{"compound": "AlN(0001) with 3 OH + 1 H₂O per four top-layer Al atoms, one on each", "system": "etch step *Al + *OH + HCl(g) → *Al-Cl + H2O(g) (HCl turning OH into H2O), 1.00 nm² slab model", "method": "r2SCAN+rVV10", "remark": "other bonds change too; the polar slab has an unscreened field; the surface is metastable, as it has a lower form", "Al-Cl distance in the product between the atoms that were meant to bond [Å]": 3.79}